DFT results

PBEsol+D3(BJ) gives the (100) surface of Ca2GeP2 (Cmc21) (3.8 Å film) (remark: doubtful: it includes the strain energy of another functional's geometry) an E_surf of 0.9 J/m².

GGA-PBEsol gives the Ba2N3P (001) surface (No. 2) (film 18.8 angstroms in thickness) an E_surf of 0.8 J/m².